First-principles data

Crystal	System	Theory	Mean length of the stretching bonds [Å]
α-cristobalite SiO2(101) surface with 4.9 single silanol groups per nm²	band of the C-C stretch of CH bonded to two C and Hf (mixed with the rock of CH3 bonded to N; the lower in wavenumber of 2 such; one mode per cell) at the reacting site before the step O-Hf(C5H5)(NMe2)2* → O-HfH(C5H5)(NMe2)* + MeN=CH2 (earlier: HfCp(NMe2)3 binds at O-H and loses NMe2 as HNMe2), 1.6 nm² supercell	DFT-PBEsol	1.419